Q: What does optB88-vdW give for MoW [No. 40] (+1.6% biaxial strain in the (010) plane, other dimensions held)?
A: The D(E) averaged from about 0.2 eV below to about 0.2 eV above EF is 0.439 states/eV per atom.

Task: estimate the TPSS result for WAlN2 [P3m1] (+2.4% biaxial strain in the (0001) plane).
Answer: D(E) averaged from about 0.2 eV below to about 0.2 eV above EF 0.712 states/eV per atom and avg. Fermi velocity vF 2.283 10⁵ m/s

Task: estimate the rev-vdW-DF2 result for indium [No. 194].
Answer: D(E) averaged from about 0.2 eV below to about 0.2 eV above EF 0.412 states/eV per atom

Q: What does PBEsol give for Li3Ag [Fm-3m] (+0.8% biaxial strain in the (001) plane)?
A: The D(E) averaged from about 0.2 eV below to about 0.2 eV above EF is 0.373 states/eV per atom, the avg. Fermi velocity vF is 7.498 10⁵ m/s, the strain energy per atom is 0.064 meV atom⁻¹ and the average in-plane stress (tensile positive) is 0.127 GPa.